1. CdPbO2 (space group P4mm, #99): rev-vdW-DF2 (remark: doubtful) CBM effective mass 0.69 m₀
2. SnSi6C7 (space group R3m): PBE CBM effective mass 0.44 m₀
3. Rb2CaH4 (space group I4/mmm, #139), (110) biaxial strain, ε = -3%: r2SCAN CBM effective mass 0.77 m₀
4. YSc2InN4 (space group I4/mmm), +2.25% shear strain between [110] and [001]: PBEsol CBM effective mass 0.30 m₀
5. rock-salt rubidium bromide (space group Fm-3m, #225), (110) biaxial strain, ε = +1.5%: PBE CBM effective mass 0.39 m₀
6. ScIn3O6 (space group Cm, #8), lattice fixed to that of ScGa3O6: PW91 CBM effective mass 0.25 m₀
7. MgZnO2 (space group Pm, #6), under +2.25% shear between [001] and [010]: AM05 CBM effective mass 0.25 m₀
8. MgCdZn2O4 (space group Pm, #6): PBEsol CBM effective mass 0.16 m₀
9. tungsten trioxide (space group Cmcm, #63), +2.4% (010) biaxial strain, out-of-plane dimension fixed: vdW-DF-cx CBM effective mass 0.35 m₀ [lab value: unstrained WO3 (P21/c): electron mass 0.9 m_e (298 K, approximate value)]
10. WSeTe, sheet, +2% biaxial strain in its plane: r2SCAN+D3(BJ) CBM effective mass 0.32 m₀
11. indium oxide (space group P3121, #152), +1% (11-20) biaxial strain, out-of-plane dimension fixed: r2SCAN CBM effective mass 0.14 m₀ [lab value: unstrained In2O3 (Ia-3): electron mass 0.3 m_e (crystalline)]
12. HfZrGe2O8 (space group C2/m, #12), +1.5% axial strain in the [010] direction: AM05 CBM effective mass 0.32 m₀